formula, space group, case, method, remark, surface energy [J/m²]
trigonal Ti3IrCo2, P-3m1, "(10-10) slab, thickness t = 11.0 Å", r²SCAN, doubtful, 2.60
cubic WRu12, Im-3, "(0 0 1) slab, thickness t = 7.1 Å", HISS, doubtful: it includes the strain energy of another functional's geometry, 3.18
ferberite (FeWO4), -, "(0 0 1) slab, thickness t = 9.8 Å", BEEF-vdW, doubtful: it includes the strain energy of another functional's geometry, 0.85
monoclinic CaCoTeO5, C2/c, "(0 1 0) slab, thickness t = 9.2 Å", r²SCAN, -, 1.68
orthorhombic BaCa2Sn, Cmcm, "(0 0 1) slab, thickness t = 9.0 Å", rev-vdW-DF2, doubtful: it includes the strain energy of another functional's geometry, 0.64
tetragonal NbMoN, P4/nmm, "(1 0 1) slab, thickness t = 11.4 Å", r²SCAN+SOC, doubtful: it includes the strain energy of another functional's geometry, 3.35
monoclinic Sr2CdTeO6, C2/m, "(0 1 0) slab, thickness t = 8.6 Å", GGA-PBEsol, -, 1.02
CdZn2S3, Cc, "(010) surface, 17.6 Å film", GGA-PBEsol, -, 0.49
monoclinic La2AuP2O, C2/m, "(1 1 0) slab, thickness t = 8.0 Å", HSEsol+SOC, doubtful: it includes the strain energy of another functional's geometry, 1.20
cubic ScRh3, Pm-3m, "(1 1 1) slab, thickness t = 6.7 Å", rVV10, doubtful: it includes the strain energy of another functional's geometry, 2.10
tetragonal WRh, P4/mmm, "(1 1 0) slab, thickness t = 9.7 Å", GGA-PBEsol, -, 3.45
tetragonal Ti2Sn, I4/mmm, "(0 0 1) slab, thickness t = 18.0 Å", DFT-LDA, -, 2.99
LaCu2GaSn, P4/nmm, "(100) surface, 6.6 Å film", HISS, doubtful: it includes the strain energy of another functional's geometry, 1.31
Pt3In, P63/mmc, "(0001) surface, 9.2 Å film", GGA-PBEsol, -, 1.57
monoclinic CaTiF6, C2/m, "(0 1 0) slab, thickness t = 11.6 Å", r²SCAN, -, 0.55
kotulskite (PdTe), P63/mmc, "(10-10) surface, 7.2 Å film", rev-vdW-DF2, -, 0.63